Within r2SCAN meta-GGA, rhombohedral C5MoTi4 (R-3m, #166) is found to have a formation energy of -0.8 eV per atom.